Simulation summary

formula	symmetry	system	functional	remark	result
cubic carborundum	F-43m	isotropic in-plane tensile strain, (110) orientation, out-of-plane lattice spacing optimized	r²SCAN	-	strain energy (at 0.8% biaxial strain) 2.4 meV/atom; strain energy (at 2% biaxial strain) 14.6 meV/atom; strain energy (at 4% biaxial strain) 56.3 meV/atom; strain energy (at 6% biaxial strain) 121.7 meV/atom; strain energy (at 8% biaxial strain) 207.4 meV/atom; strain energy (at 10% biaxial strain) 310.1 meV/atom
reaction Al(C2H5)* → Al* + C2H5* on Al-terminated Ni2Al3(10-11)	-	-	optB88-vdW//rev-vdW-DF2	the same calculation in rev-vdW-DF2 missed its lab check; the barrier may be too low, as DFT didn't follow the whole path	activation barrier from the adsorbed reactant 0.75 eV
gas-phase abstraction Ir(Me-amd)(CO)2 + NH2 → Ir(CH3NC(CH3)NCH2)(CO)2 + NH3	-	Me-amd: N,N'-dimethylacetamidinate	transition-state theory with Eckart tunneling on ωB97M-V//ωB97X-D3(BJ)	not checked against measurements; overstated, as the saddle lies below the reactants	log10 of the reaction probability per collision (100 °C, high-pressure limit) -4.4; log10 of the reaction probability per collision (200 °C, high-pressure limit) -4.6; log10 of the reaction probability per collision (300 °C, high-pressure limit) -4.7; log10 of the reaction probability per collision (400 °C, high-pressure limit) -4.8
MgZnO2 (Pmc2₁) with 3.12% Ga on the Mg site, 6.6×10²⁰ Ga atoms/cm³	-	ordered-alloy model without spin-orbit coupling, periodic arrangement of neutral dopant atoms, undoped bulk r2SCAN cell dimensions	r²SCAN	not checked against measurements	Fermi level above the conduction band edge (undoped host with as many electrons in rigid bands) 0.752 eV; density of states at the Fermi level (undoped host with as many electrons in rigid bands) 1.6e+21 per eV per cm³
gas-phase dissociative electron attachment e⁻ + GeMe3(NSi2H6) → GeMe3 + NSi2H6⁻	-	-	CCSD(T)//ωB97X-D3(BJ)	not checked against measurements	thermochemical threshold energy at 0 K 1.28 eV
amorphous indium-zinc oxide (1:1 In:Zn)	-	In atom (neighbours O at 2.08, 2.09, 2.12 and 2.35 Å; H at 1.91 Å; nearest metal Zn at 3.03 Å; 1.91 Å from the defect) at an O vacancy holding one H (charge 0; as H on metal; the missing O was bonded to 1 In and 2 Zn; nearest metals Zn at 1.6 Å, In at 2.1 Å, Zn at 2.3 Å, In at 2.9 Å and Zn at 3.4 Å)	LAK on r²SCAN geometries	not checked against measurements; a learned potential made the glass; the isotropic part lacks core polarization; this form is never the stable one in HSE06	isotropic ¹¹⁵In hyperfine coupling 185 MHz; principal ¹¹⁵In hyperfine value (smallest in size) 174 MHz; principal ¹¹⁵In hyperfine value (middle in size) 175 MHz; principal ¹¹⁵In hyperfine value (largest in size) 205 MHz
adsorbate-free Cu(111)	-	Si atom (bonded to 3 O and C) of intact adsorbed SiPh(OMe)3, θ = 0.67 nm⁻²	r²SCAN+rVV10	-	shortest bond length Si-O 1.63 Å; longest bond length Si-O 1.64 Å; bond length Si-C 1.84 Å; height above the adsorbate-free surface's top heavy atom 3.0 Å
Pt on Hf's site in amorphous Hf41Si11N48	-	mean over sites	PBEsol on r²SCAN geometries	not checked against measurements; a learned potential made the glass; some hops differ from the host atom's; some hops don't start from their lowest state; sites were chosen for an easy hop of the host's atom	binding energy to a neighbouring Hf vacancy (positive if they attract) -0.96 eV
NiO (bulk)	Fm-3m	etch reaction NiO(s) + 2 HCl(g) + 2 NH3(g) → NiCl2(NH3)2(g) + H2O(g)	HSE06-D3(BJ)//r²SCAN+rVV10	only r2SCAN+rVV10 has a lab check's verdict; another spin state is close in energy	overall reaction energy per atom removed -1.33 eV
adsorbate-free W(110)	-	adsorbed product of the step GaMe3 → GaMe2* + Me*, θ = 0.88 nm⁻²	r²SCAN on r²SCAN+rVV10 geometries	the product may have lower forms	work function with the adsorbate 4.25 eV
β-gallium sesquioxide	-	Ag substituting for Ga (AgGa), charge 0, spin 1, on the Ga site with 6 O at a mean 2.00 Å, about Cs symmetry, nucleus: O with 3 Ga at 1.87 to 2.08 Å and 1 Ag at 2.12 Å, 2.12 Å from the atom with the most spin	r²SCAN on HSE06 geometries	-	quadrupole coupling eQVzz/h of ¹⁷O 1.91 MHz; net spin on the atom (in its Voronoi cell) 0.188 electrons
Cl-covered Ge(110)	-	neutral Pb atom on Ge's site, 1.36 nm² slab cell	r²SCAN+rVV10	includes the strain of a crowded layer	mean length of the Pb atom's bonds to the host (in the top atomic layer) 2.68 Å; mean length of the Pb atom's bonds to the host (in the second atomic layer) 2.67 Å; mean length of the Pb atom's bonds to the host (in the third atomic layer) 2.65 Å; mean length of the Pb atom's bonds to the host (in the fourth atomic layer) 2.64 Å; mean length of the Pb atom's bonds to the host (in the sixth atomic layer) 2.63 Å
Si(111), with one H on each top Si atom	-	etch step (*Si)GeF3 → *SiF + GeF2(g) (GeF2 leaving), 1.15 nm² cell	transition-state theory on rev-vdW-DF2//r²SCAN+rVV10	r2SCAN+rVV10 missed its lab check on barriers	log10 of the rate constant of crossing the barrier in s⁻¹ (25 °C) -2.2; log10 of the rate constant of crossing the barrier in s⁻¹ (250 °C) 4.4; log10 of the rate constant of crossing the barrier in s⁻¹ (600 °C) 7.9
V_Si-H complex near the interface of SiO2 on polar 4H-SiC faces	-	d = 0.7 Å into 4H-SiC, interface 1: SiO2/Si-face 4H-SiC(0001)	HSE	one site in one model; the passivant doesn't stay bonded at the defect; the defect moves or rebonds away from this site; its depth differs with its charge	net spin moment (charge state +2) 1 μB; length of the H atom's shortest bond, to O (charge state +2) 0.971 Å; intrinsic atomic orbital (IAO) charge of the H atom (charge state +2) 0.41 e; largest Hirshfeld spin of one atom, on C (charge state +2) 0.47 μB
bare TiSi2 (001) substrate (C54 phase)	-	Si atom (bonded to 4 O, and to Si of the surface) of intact adsorbed Si(OEt)4, θ = 0.64 nm⁻²	r²SCAN ΔSCF on r²SCAN+rVV10 geometries	its lab check passed, but had no case like this; the thin slab distorts; the surface is metastable, as it has a lower form	core-level Si 2p3/2 binding energy (from the Fermi level, calibrated to one measured line) 101.64 eV; core-level Si 2p3/2 binding-energy shift (relative to the substrate's own line) 2.67 eV; initial-state part of the Si 2p3/2 shift (relative to the substrate's own line) 1.63 eV; final-state (screening) part of the Si 2p3/2 shift (relative to the substrate's own line) 1.04 eV
transition state for hydrolysis of the Al-O bond of the AlCl2(H2O)-OAl(OH)2(H2O) cluster model of Al2O3 in water	-	3 further explicit waters, in pure water, hydrolysis; at this point: Al-O breaks	B3LYP-D4/C-PCM	-	Al-O distance (bond to the leaving group) 2.935 Å; magnitude of the imaginary frequency 57 cm-1
clean Ge(100)-p(2×2) surface with asymmetric dimers	-	O atom (bonded to H and C; donating an H bond to O) of intact adsorbed hexafluoroacetylacetone (enol), θ = 0.78 nm⁻²	r²SCAN on r²SCAN+rVV10 geometries	-	Bader charge of O (ground state) -1.16 e; Bader charge of O (with the core hole, counting its charge) -0.71 e; adsorbate's gain of Bader electrons with the core hole (which overstates the charge transfer) 0.32
MoF6 on a Si0.5Ge0.5(100) slab with Si-bound OH and Ge-bound H on each dimer, on alternating sides of the row	-	undissociated, 0.82 molecules/nm²	r²SCAN+rVV10	the gap nearly closes, so it's sensitive to the cell and method; one random arrangement of the alloy; at best metastable, as a reacted form is lower in r2SCAN+rVV10	shortest hydrogen bond (O-H···F, from the surface's H to the acceptor) 1.75 Å; largest change in Mo-F bond length on adsorption 0.101 Å
In-Ga-Zn oxide (amorphous, 4:1:1 metal atomic ratio)	-	In atom (bonded to 5 O; 3.10 Å from the defect) at an O vacancy with one H 4.0 Å away (charge -1; as H on metal; the missing O was bonded to 4 In; the metals nearest to the vacant site are In at 1.7 Å, In at 1.9 Å, In at 2.0 Å, Zn at 3.7 Å and Ga at 3.8 Å)	HSE06 on r²SCAN geometries	such values missed their lab check, which had only other elements; a learned potential made the glass; metals trap two of the electrons, and in HSE06 such forms are almost never as stable as charge +1	quadrupole coupling C_Q of ¹¹⁵In 138 MHz
aqueous Sc(OH)2(H2O)-OSc(OH)2(H2O) + F⁻ reaction (Sc–O cleavage, Sc2O3 cluster model)	-	extra explicit waters: 3, etchant: 1 M, path: new group binds to the metal first	LC-ωPBE-D3(BJ)/SMD//B3LYP-D4	this method missed its lab check; the metal has fewer neighbors than in many solids, so may react far more easily than its film; the metal may hold too few waters; ωB97M-V's barriers on metals are below measured ones; forms with a further bridge, which can be much lower, were left out	Gibbs energy barrier at 25 °C (largest rise from the reactants or any minimum reached first) 30.0 kJ/mol; log10 of the Eyring rate per bond in s⁻¹ (25 °C, 1 mol/L of etchant) 7.5
cubic titanium(III) nitride	Fm-3m	close-packed A-type step (square microfacet) on the Ti-terminated (111) surface, no reconstruction, monolayer-high	LDA on rescaled PBEsol geometries	the same calculation in r2SCAN+rVV10 missed its lab check; the unreconstructed terrace may be unstable against steps	step formation energy per length (extrapolated to an isolated step from terraces 4.3 to 12.0 Å wide) -218.8 meV/Å
cubic cobalt disilicide	Fm-3m	Rh diffusion by exchange with a vacancy, occupying the Co lattice site, associated with a missing Co atom	r²SCAN	-	Bader charge of Rh (at the transition state) -1.56 e; magnetic moment of Rh (at the transition state) 0 μB; relaxation volume (at the transition state) 9.4 Å³; shortest Rh-Si distance (at the transition state) 2.37 Å; shortest Rh-Co distance (at the transition state) 2.75 Å
cubic platinum dialuminide	Fm-3m	In diffusion by exchange with a vacancy, occupying the Al lattice site, associated with a missing Al atom	r²SCAN	not checked against measurements; activation energies built on it missed their lab check	migration barrier (in all three dimensions) 1.02 eV; top of the highest hop in which the guest moves (above the lowest guest-vacancy pair) 0.76 eV
gas-phase reaction Ta(CH3)3ClI + HI → Ta(CH3)3I2 + HCl	-	-	ωB97X-D3(BJ)	-	activation entropy at 298 K and 1 bar (from separated reactants, singlet path) -168.3 J/(mol K); zero-point contribution to the activation enthalpy (from separated reactants, singlet path) 4.2 kJ/mol
(100) ScF3 at the fivefold site	-	ligand transfer F* + HBr → Br* + HF, which hands Br to a top Sc atom (originally bonded to 5 F), lateral cell area of 1.62 nm²	rev-vdW-DF2//r²SCAN+rVV10	not checked against measurements	reaction energy (from the separated reactants to the separated products) 0.08 eV; reaction energy (from the separated reactants to the adsorbed products, before desorption) -0.22 eV; desorption energy of the gaseous product 0.30 eV
α-Al2O3(0001) (hydroxylated, bridging OH: 15.3 nm⁻²)	-	band of the C-C stretch of CH3 bonded to C (one mode per cell) at the reacting site after the step O-SiMe3* + ZnEt2 → O-ZnEt* + SiMe3Et (earlier: SiMe3(NMe2) binds at O-H and loses NMe2 as HNMe2), lateral cell size 1.4 nm²	GGA-PBEsol	another conformer than in r2SCAN+rVV10; the product may have lower forms	mean length of the stretching bonds 1.528 Å
hexagonal rhenium	P63/mmc	Fe diffusion by exchange with a vacancy, occupying the Re lattice site, associated with a missing Re atom	RPBE on r²SCAN geometries	the same calculation in r2SCAN missed its lab check on differences between solutes	activation energy of diffusion with equilibrium vacancies 4.60 eV; activation energy of diffusion at a fixed vacancy concentration 1.47 eV
In-Ga-Zn oxide (amorphous, 5:1:6 metal atomic ratio)	-	Zn atom (bonded to 4 O; 3.78 Å from the defect) at an O vacancy holding one H (charge -1; as H on metal; the missing O was bonded to 1 In, 1 Ga and 2 Zn; nearest metals Ga at 1.5 Å, Zn at 1.9 Å, In at 2.0 Å, Zn at 2.7 Å and Zn at 2.8 Å)	r²SCAN	such values missed their lab check; a learned potential made the glass; it may ionize in a larger cell; metals trap two of the electrons, and in HSE06 such forms are almost never as stable as charge +1	quadrupole coupling C_Q of ⁶⁷Zn -19.1 MHz; field-gradient asymmetry η 0.41
hydroxylated MgO(111) at a bridging-OH coverage of 13.1 per nm²	-	band of the C-H stretch of CH3 bonded to N (mixed with the antisymmetric C-H stretch of CH3 bonded to N; the 2nd highest in wavenumber of 3 such; 5 modes per cell) at the reacting site after the step O-H* + Hf(NMe2)4 → O-Hf(NMe2)3* + HNMe2, lateral cell size 0.9 nm²	GGA-PBEsol	such values missed their lab check in r2SCAN+rVV10; the product may have lower forms	harmonic wavenumber (intensity-weighted mean) 2867 cm-1
BN	F-43m	interstitial Ar	G0W0@r²SCAN + r²SCAN relaxation energies	the carriers may be the host's own; a lower state may be missing; an unsure finite-size correction; the host's gap may be too narrow; not converged with the cell's size; not checked against measurements	transition level above valence band (+2/+1) 2.99 eV
C-doped m-HfO2 (P21/c), 1.56% of anion sites substituted, with 1.56% compensating O vacancies	-	supercell of Hf32CO62, σ_ij = 0 for all components	HSE	-	mean static permittivity (at fixed strain) 17.0; lowest principal static permittivity (at fixed strain) 14.7; middle principal static permittivity (at fixed strain) 17.6; highest principal static permittivity (at fixed strain) 18.7
cubic gold dialuminide	Fm-3m	solute In atoms, chemical-potential range limited by precipitation of the pure elements or by vacancies forming spontaneously, without other compounds as competing phases	optB86b-vdW on r²SCAN geometries	the same calculation in r2SCAN missed its lab check	equilibrium activation energy of diffusion by Al vacancies, from its most stable site (Au-rich) 1.81 eV; equilibrium activation energy of diffusion by Al vacancies, from its most stable site (Al-rich) 2.47 eV